DFT results

Calculations on Al(C2H5)F* ⟶ Al(C2H5)* + F* at the Al-terminated (110) facet of γ-phase TiAl with r2SCAN+rVV10//rev-vdW-DF2 (remark: this method puts whole depositions too far uphill; the slab's lower magnetic state isn't used) yield a reaction energy with each species adsorbed separately of 0.37 eV.

Calculations on Fe replacing Ga (Fe_Ga) in InGaZnO4 (No. 10) (Ga and Zn ordered in rows, charge 0, spin 5/2, about Cs symmetry, nucleus: In with 6 O at 2.15 to 2.21 Å, 3.62 Å from the atom with the most spin, mean of 2 alike) with PBEsol on HSE06 geometries yield a quadrupolar coupling constant CQ of ¹¹⁵In of 147 MHz and a spin-up minus spin-down electron count in the atom's Voronoi cell of 0.004 electrons.